DFT results

Within PET-OMAD-S (machine-learned potential), PtS [P42/mmc] (+1.5% biaxial strain in the (001) plane, other dimensions held) is found to have an energy relative to the unstrained cell of 5.864 meV/atom and a mean in-plane stress, positive in tension of 3.203 GPa.